DFT-PBE predicts that ZrSn₃O₈ [P2] has an average electron effective mass of 0.28 m_e.
PBE+D3(BJ) predicts that ZnSnO₂ [P4mm] (remark: doubtful) has an average electron effective mass of 0.32 m_e.